Calculated properties

When NaSeO2F (space group P2_1/m, #11) is calculated with DFT-r2SCAN, the formation energy is -1.60 eV/atom.

We ran rMS-RPBEl on Ti2Ni3Rh3 (space group R-3m) (remark: doubtful: it includes the strain energy of another functional's geometry) and found that its formation energy is -0.56 eV/atom.

When SnAg2MgTe4 (space group Aem2, #39) is calculated with DFT-r2SCAN, the formation energy is -0.38 eV/atom.

When W2V2SSe7 (space group P3m1) is calculated with SOGGA (remark: doubtful: it includes the strain energy of another functional's geometry), the formation energy is -0.68 eV/atom.

We ran DFT-r2SCAN on HgCaAs (space group C2/m, #12) and found that its formation energy is -0.79 eV/atom.

We ran DFT-r2SCAN on In4CuAg2 (space group C2/m, #12) and found that its formation energy is -0.03 eV/atom.

We ran DFT-PBEsol on ZnMn2SnO6 (space group R3) (spins ferromagnetic) and found that its formation energy is -1.59 eV/atom.

We ran optPBE-vdW on Sn2PbBa3O9 (space group P-3m1, #164) (remark: doubtful: it includes the strain energy of another functional's geometry) and found that its formation energy is -2.23 eV/atom.

When GaAl2As3 (space group P3m1) is calculated with DFT-PBEsol, the formation energy is -0.38 eV/atom.

When Al4Cu2Ni (space group Cmmm, #65) is calculated with DFT-r2SCAN, the formation energy is -0.36 eV/atom.

We ran r2SCAN+D3(BJ) on C12F8AuN5O3 (space group C2, #5) (remark: doubtful: it includes the strain energy of another functional's geometry) and found that its formation energy is -0.44 eV/atom.

When C8H10Se4 (space group P2_1, #4) is calculated with r2SCAN-L (remark: doubtful: it includes the strain energy of another functional's geometry), the formation energy is 0.00 eV/atom.

We ran DFT-HSE06 on Ge6Si5C3 (space group Cm, #8) (remark: doubtful: it includes the strain energy of another functional's geometry) and found that its formation energy is 0.34 eV/atom.

We ran DFT-HSE06 on Al4NiTi (space group F222, #22) and found that its formation energy is -0.26 eV/atom.

When TaNbSi2P2 (space group Pm) is calculated with DFT-PBEsol (remark: doubtful: the cell's symmetry or starting geometry may have kept it from a lower structure), the formation energy is -0.42 eV/atom.

We ran r2SCAN+D3(BJ) on C4H7N3S2 (space group P2_1/c, #14) and found that its formation energy is -0.02 eV/atom.

We ran DFT-PBEsol on Ge9Si (space group I-4, #82) and found that its formation energy is 0.00 eV/atom.

We ran DFT (LDA) on Ni2CoTaSi5 (space group Imm2, #44) (remark: doubtful: it includes the strain energy of another functional's geometry) and found that its formation energy is -0.49 eV/atom.

When Nb2BiKO6 (space group I-42m, #121) is calculated with DFT-r2SCAN, the formation energy is -2.34 eV/atom.

We ran MACE-MPA-0 (machine-learned potential) on In5Ni (space group P4/mmm, #123) and found that its formation energy is 0.00 eV/atom.

We ran DFT-r2SCAN on BiBa5PO2 (space group Cm, #8) and found that its formation energy is -1.88 eV/atom.

When Rh4ZrHf5 (space group P4/mmm, #123) is calculated with optB88-vdW (remark: doubtful: it includes the strain energy of another functional's geometry), the formation energy is -0.72 eV/atom.

We ran DFT (LDA) on In5H9 (space group I4mm, #107) (remark: doubtful: it includes the strain energy of another functional's geometry) and found that its formation energy is 0.33 eV/atom.

We ran optB88-vdW on NiPtIr2 (space group Pmm2, #25) (remark: doubtful: it includes the strain energy of another functional's geometry) and found that its formation energy is 0.01 eV/atom.

When TlZn2Au8 (space group C2/m, #12) is calculated with DFT-r2SCAN, the formation energy is -0.09 eV/atom.

When ScY3La2O9 (space group P3m1, #156) is calculated with DFT-PBEsol, the formation energy is -3.51 eV/atom.

We ran DFT-HSE06 on RuCa2O4 (space group I4/mmm, #139) (remark: doubtful: it includes the strain energy of another functional's geometry) and found that its formation energy is -2.11 eV/atom.

We ran DFT-HSE06 on Pb2Au2Mg2Sr (space group R-3m, #166) and found that its formation energy is -0.45 eV/atom.

We ran r2SCAN+rVV10 on In3Pd4Y2 (space group P-3m1, #164) (remark: doubtful: it includes the strain energy of another functional's geometry) and found that its formation energy is -0.77 eV/atom.

We ran MACE-MPA-0 (machine-learned potential) on PdU2C2 (space group I4/mmm, #139) and found that its formation energy is -0.26 eV/atom.

When Ni6PdIr2Ru3 (space group Pmm2, #25) is calculated with PET-OMat-S (machine-learned potential), the formation energy is 0.14 eV/atom.

We ran DFT-r2SCAN on CaAg6Ge2 (space group P4/mmm) and found that its formation energy is -0.16 eV/atom.